Simulation summary

Task: estimate the r2SCAN+rVV10 result for vacancy-compensated Pb-doped Pca2₁ ZrO₂, Pb on 6.25% of cation sites and vacancies on 3.12% of O sites (no applied stress, one SQS realization with cell contents Zr₃₀Pb₂O₆₂).
Answer: mean Born effective charge of Pb 3.38 e, mean Born effective charge of Zr 5.38 e and mean Born effective charge of O -2.71 e